Computed values

Formula; Case; Functional; Remark; O 1s binding energy (referenced to the vacuum level of the adsorbate-free surface, calibrated to one measured line) [eV]; O 1s relative binding energy (substrate line set to zero) [eV]; Initial-state term of ΔEB(O 1s) relative to the substrate line [eV]; O 1s final-state shift vs. the substrate line [eV]
hydroxylated monoclinic HfO2(-111), with 2.3 terminal OH, 2.3 bridging OH and 2.3 H2O per nm²; O atom (bonded to C, and to Hf of the surface) of intact adsorbed Mo(CO)6, coverage 0.76 per nm²; r²SCAN ΔSCF on r²SCAN+rVV10 geometries; its lab check passed, but had no case like this; 539.29; 4.55; 3.98; 0.57